crystal  system  functional  electron affinity χ [eV]
Si(111) surface  slab thickness 15.7 Å, H-passivated  PBEsol  3.92